DFT results

Crystal, Symmetry, Functional, Average Bader volume per Ca atom [Å^3], Average Bader volume per Pt atom [Å^3], Average Bader volume per Si atom [Å^3]
calcium platinum silicide (CaPt2Si2), "I4/mmm, No. 139", r²SCAN, 13.3, 26.6, 11.6